[r2SCAN with HSE06's shift] non-crystalline Si0.93Al0.07O0.77N0.8 (remark: a learned potential made the glass): theoretical optical band gap (Tauc) = 5.17 eV, n(633 nm) = 1.718
[r2SCAN with HSE06's shift] amorphous Sb15Ge9Te56S20 (remark: a learned potential made the glass; this method failed a lab check: Tauc gap, between like materials): theoretical optical band gap (Tauc) = 0.851 eV
[r2SCAN with HSE06's shift] non-crystalline Ga20Ge37Te13S30 (at.%) (remark: a learned potential made the glass; this method failed a lab check: Tauc gap, between like materials): theoretical optical band gap (Tauc) = 0.865 eV
[r2SCAN with HSE06's shift] non-crystalline In15Ge27Te58 (at.%) (remark: a learned potential made the glass; this method failed a lab check: Tauc gap, between like materials): theoretical optical band gap (Tauc) = 0.477 eV
[r2SCAN with HSE06's shift] non-crystalline (Ta2O5)0.439(ZrO2)0.561 (remark: a learned potential made the glass): theoretical optical band gap (Tauc) = 4.71 eV, n(633 nm) = 2.131
[r2SCAN with HSE06's shift] non-crystalline Ge28Sb34Se38 (at.%) (remark: a learned potential made the glass; this method failed a lab check: Tauc gap, between like materials): theoretical optical band gap (Tauc) = 0.499 eV
[r2SCAN with HSE06's shift] non-crystalline Ge21As21S58 (at.%) (remark: a learned potential made the glass; this method failed a lab check: Tauc gap, between like materials): theoretical optical band gap (Tauc) = 2.19 eV
[r2SCAN with HSE06's shift] non-crystalline TiO2–ZrO2 (88 mol% TiO2, 12 mol% ZrO2) (remark: a learned potential made the glass): theoretical optical band gap (Tauc) = 4.08 eV, n(633 nm) = 2.387
[r2SCAN with HSE06's shift] amorphous Si77Ca23 oxynitride with 77% N (remark: a learned potential made the glass): theoretical optical band gap (Tauc) = 4.83 eV, n(633 nm) = 1.946
[r2SCAN with HSE06's shift] non-crystalline (Ta2O5)0.538(ZrO2)0.462 (remark: a learned potential made the glass): theoretical optical band gap (Tauc) = 4.73 eV, n(633 nm) = 2.144
[r2SCAN with HSE06's shift] non-crystalline (Bi2O3)0.472(Ga2O3)0.154(HfO2)0.293(TiO2)0.081 (remark: a learned potential made the glass): theoretical optical band gap (Tauc) = 3.56 eV, n(633 nm) = 2.272
[r2SCAN with HSE06's shift] amorphous Ti65Ta35 oxide (remark: a learned potential made the glass): theoretical optical band gap (Tauc) = 4.10 eV, n(633 nm) = 2.298
[r2SCAN with HSE06's shift] amorphous Ge43Sn14Se43 (remark: a learned potential made the glass; this method failed a lab check: Tauc gap, between like materials): theoretical optical band gap (Tauc) = 0.594 eV
[r2SCAN with HSE06's shift] non-crystalline Ge5Sb41Te54 (at.%) (remark: a learned potential made the glass; this method failed a lab check: Tauc gap, between like materials): theoretical optical band gap (Tauc) = 0.635 eV
[r2SCAN with HSE06's shift] non-crystalline (SnO2)0.39(ZnO)0.35(HfO2)0.26 (remark: a learned potential made the glass): theoretical optical band gap (Tauc) = 3.12 eV, n(633 nm) = 2.041
[r2SCAN with HSE06's shift] non-crystalline (In2O3)0.374(SnO2)0.374(SiO2)0.187(Al2O3)0.065 (remark: a learned potential made the glass): theoretical optical band gap (Tauc) = 2.69 eV, n(633 nm) = 1.969
[r2SCAN with HSE06's shift] non-crystalline SnO2–In2O3 (88.9 mol% SnO2, 11.1 mol% In2O3) (remark: a learned potential made the glass): theoretical optical band gap (Tauc) = 2.13 eV, n(633 nm) = 2.091
[r2SCAN with HSE06's shift] non-crystalline (MgO)0.541(HfO2)0.378(Al2O3)0.081 (remark: a learned potential made the glass): theoretical optical band gap (Tauc) = 5.51 eV, n(633 nm) = 1.860
[r2SCAN with HSE06's shift] amorphous Zr71Nb19Ta10 oxide (remark: a learned potential made the glass): theoretical optical band gap (Tauc) = 4.45 eV, n(633 nm) = 2.213
[r2SCAN with HSE06's shift] amorphous In71Sn15W14 oxide (remark: a learned potential made the glass): theoretical optical band gap (Tauc) = 2.94 eV, n(633 nm) = 2.103
[r2SCAN with HSE06's shift] non-crystalline (Al2O3)0.286(HfO2)0.496(La2O3)0.218 (remark: a learned potential made the glass): theoretical optical band gap (Tauc) = 5.84 eV, n(633 nm) = 1.938
[r2SCAN with HSE06's shift] amorphous Ta59Y22La19 oxide (remark: a learned potential made the glass): theoretical optical band gap (Tauc) = 4.95 eV, n(633 nm) = 2.072
[r2SCAN with HSE06's shift] non-crystalline Te40As30Ge30 (remark: a learned potential made the glass; this method failed a lab check: Tauc gap, between like materials): theoretical optical band gap (Tauc) = 0.639 eV
[r2SCAN with HSE06's shift] non-crystalline Ge28Si35Sb7Te30 (at.%) (remark: a learned potential made the glass; this method failed a lab check: Tauc gap, between like materials): theoretical optical band gap (Tauc) = 0.731 eV
[r2SCAN with HSE06's shift] non-crystalline (Al2O3)0.528(MgO)0.4(P2O5)0.072 (remark: a learned potential made the glass): theoretical optical band gap (Tauc) = 5.44 eV, n(633 nm) = 1.628
[r2SCAN with HSE06's shift] non-crystalline (Ta2O5)0.66(Al2O3)0.34 (remark: a learned potential made the glass): theoretical optical band gap (Tauc) = 4.76 eV, n(633 nm) = 1.979
[r2SCAN with HSE06's shift] non-crystalline (Al2O3)0.72(Ta2O5)0.28 (remark: a learned potential made the glass): theoretical optical band gap (Tauc) = 5.22 eV, n(633 nm) = 1.817
[r2SCAN with HSE06's shift] non-crystalline (TiO2)0.531(HfO2)0.339(Al2O3)0.13 (remark: a learned potential made the glass): theoretical optical band gap (Tauc) = 4.19 eV, n(633 nm) = 2.161
[r2SCAN with HSE06's shift] amorphous La44Zr35Al21 oxide (remark: a learned potential made the glass): theoretical optical band gap (Tauc) = 5.34 eV, n(633 nm) = 2.037
[r2SCAN with HSE06's shift] amorphous Sb25Ge17Te37Se21 (remark: a learned potential made the glass; this method failed a lab check: Tauc gap, between like materials): theoretical optical band gap (Tauc) = 0.801 eV
[r2SCAN with HSE06's shift] amorphous Si37B32Zn31 oxide (remark: a learned potential made the glass): theoretical optical band gap (Tauc) = 5.19 eV, n(633 nm) = 1.572
[r2SCAN with HSE06's shift] amorphous Al82Y13Hf5 oxide (remark: a learned potential made the glass): theoretical optical band gap (Tauc) = 5.91 eV, n(633 nm) = 1.759